DFT results

ωB97X-D3(BJ) gives gaseous TaCl4(NH2)⁺ (doublet, cation of: amidotetrachlorotantalum) a shortest Ta-Cl distance (center to ligand) of 2.233 Å, a longest Ta-Cl distance (center to ligand) of 2.246 Å, a Ta-N distance of 2.290 Å, a smallest Cl-Ta-Cl angle of 98 degrees, a largest Cl-Ta-Cl angle of 118 degrees and a smallest Cl-Ta-N angle of 78 degrees.

PBE0-D3(BJ) predicts that gaseous TaCl3(NH2)2 has a shortest Ta-Cl distance (centre to ligand) of 2.300 Å, a longest Ta-Cl distance (centre to ligand) of 2.322 Å, a Ta-N distance (centre to ligand) of 1.961 Å, an intrinsic atomic orbital charge on the central Ta of 1.51 e and a Bader charge on the central Ta of 2.72 e.

ωB97X-D3(BJ) gives gaseous TaCl4(OiPr)⁺ (doublet, cation of: tetrachloro(isopropoxo)tantalum) a shortest Ta-Cl distance (center to ligand) of 2.244 Å, a longest Ta-Cl distance (center to ligand) of 2.424 Å, a Ta-O distance of 1.768 Å, a smallest Cl-Ta-Cl angle of 63 degrees, a largest Cl-Ta-Cl angle of 143 degrees and a smallest Cl-Ta-O angle of 105 degrees.

ωB97X-D3(BJ) gives gaseous TaCl2Br3⁺ (doublet, rearranged, cation of: tribromodichlorotantalum) a shortest Ta-Cl distance of 2.219 Å and a shortest Ta-Br distance of 2.338 Å.

ωB97X-D3(BJ) gives gaseous TaCl4I (name: tetrachloroiodotantalum) a shortest Ta-Cl distance (center to ligand) of 2.268 Å, a longest Ta-Cl distance (center to ligand) of 2.310 Å, a Ta-I distance of 2.608 Å, a smallest Cl-Ta-Cl angle of 90 degrees, a largest Cl-Ta-Cl angle of 180 degrees and a smallest Cl-Ta-I angle of 90 degrees.

ωB97X-D3(BJ) gives gaseous TaCl4(acac)⁻ (doublet, anion of: (acetylacetonato)tetrachlorotantalum) a shortest Ta-Cl distance (center to ligand) of 2.377 Å, a longest Ta-Cl distance (center to ligand) of 2.404 Å, a Ta-O distance (center to ligand) of 1.951 Å, a smallest Cl-Ta-Cl angle of 91 degrees, a largest Cl-Ta-Cl angle of 178 degrees and a smallest Cl-Ta-O angle of 89 degrees.

ωB97X-D3(BJ) predicts that gaseous TaCl4(NEt2) (name: tetrachloro(diethylamido)tantalum) has a shortest Ta-Cl distance (center to ligand) of 2.315 Å, a longest Ta-Cl distance (center to ligand) of 2.339 Å, a Ta-N distance of 1.894 Å, a smallest Cl-Ta-Cl angle of 87 degrees, a largest Cl-Ta-Cl angle of 164 degrees and a smallest Cl-Ta-N angle of 98 degrees.

ωB97X-D3(BJ) predicts that gaseous TaCl4(OAc)⁺ (doublet, cation of: (acetato)tetrachlorotantalum) has a shortest Ta-Cl distance (center to ligand) of 2.227 Å, a longest Ta-Cl distance (center to ligand) of 2.467 Å, a shortest Ta-O distance (center to ligand) of 2.025 Å, a longest Ta-O distance (center to ligand) of 2.136 Å, a smallest Cl-Ta-Cl angle of 64 degrees and a largest Cl-Ta-Cl angle of 157 degrees.

PBE0-D3(BJ) predicts that gaseous TaCl5 has a shortest Ta-Cl distance (centre to ligand) of 2.265 Å, a longest Ta-Cl distance (centre to ligand) of 2.313 Å, an intrinsic atomic orbital charge on the central Ta of 1.30 e and a Bader charge on the central Ta of 2.60 e.

ωB97X-D3(BJ) predicts that gaseous TaCl4(OtBu) (name: (tert-butoxo)tetrachlorotantalum) has a shortest Ta-Cl distance (center to ligand) of 2.304 Å, a longest Ta-Cl distance (center to ligand) of 2.345 Å, a Ta-O distance of 1.797 Å, a smallest Cl-Ta-Cl angle of 87 degrees, a largest Cl-Ta-Cl angle of 170 degrees and a smallest Cl-Ta-O angle of 94 degrees.

ωB97X-D3(BJ) predicts that gaseous TaCl4(NEt2)⁺ (doublet, cation of: tetrachloro(diethylamido)tantalum) (remark: the ion is at best metastable) has a shortest Ta-Cl distance (center to ligand) of 2.223 Å, a longest Ta-Cl distance (center to ligand) of 2.292 Å, a Ta-N distance of 2.165 Å, a smallest Cl-Ta-Cl angle of 97 degrees, a largest Cl-Ta-Cl angle of 156 degrees and a smallest Cl-Ta-N angle of 78 degrees.

ωB97X-D3(BJ) gives gaseous TaCl5(NHMe2)⁺ (doublet, in loosely held pieces, cation of: pentachloro(dimethylamine)tantalum) a shortest Ta-Cl distance of 2.237 Å and a Ta-N distance of 4.511 Å.

ωB97X-D3(BJ) predicts that gaseous TaCl3Br2⁺ (doublet, rearranged, cation of: dibromotrichlorotantalum) has a shortest Ta-Cl distance of 2.205 Å and a shortest Ta-Br distance of 2.521 Å.

PBE0-D3(BJ) gives gaseous TaCl5(OH2) a shortest Ta-Cl distance (centre to ligand) of 2.250 Å, a longest Ta-Cl distance (centre to ligand) of 2.340 Å, a Ta-O distance (centre to ligand) of 2.296 Å, an intrinsic atomic orbital charge on the central Ta of 1.33 e and a Bader charge on the central Ta of 2.69 e.

PBE0-D3(BJ) gives gaseous TaCl4(dmae) (dmae: 2-dimethylaminoethoxo) a shortest Ta-Cl distance (centre to ligand) of 2.278 Å, a longest Ta-Cl distance (centre to ligand) of 2.355 Å, a Ta-O distance (centre to ligand) of 1.870 Å, a Ta-N distance (centre to ligand) of 2.471 Å, an intrinsic atomic orbital charge on the central Ta of 1.43 e and a Bader charge on the central Ta of 2.73 e.

PBE0-D3(BJ) predicts that gaseous TaCl4(NHMe) has a shortest Ta-Cl distance (centre to ligand) of 2.292 Å, a longest Ta-Cl distance (centre to ligand) of 2.331 Å, a Ta-N distance (centre to ligand) of 1.933 Å, an intrinsic atomic orbital charge on the central Ta of 1.39 e and a Bader charge on the central Ta of 2.64 e.